Formula	Space group	Theory	Result
monoclinic C9H15N9OZn	Cc	r²SCAN+rVV10	DOS effective mass md* of the conduction band 14 m0; conduction band effective density of states Nc at room temperature 1.3e+21 cm⁻³; energy separation to the next conduction band 0.00 eV; mh* 35 m0; hole DOS effective mass 12 m0; valence-band effective DOS at room temperature 1e+21 cm⁻³
monoclinic La4AuPTe2	P2/m	r²SCAN+rVV10	formation energy from the elements -1.57 eV/atom